InTa$_5$ in P4/mmm | DFT-PBE | volume: 18.8 Å³/atom
BiSmS in P4/nmm | PBEsol with Hubbard-I f levels | calculated gap in the Hubbard-I limit, where it is zero or a 4f level sets it: 0.0 eV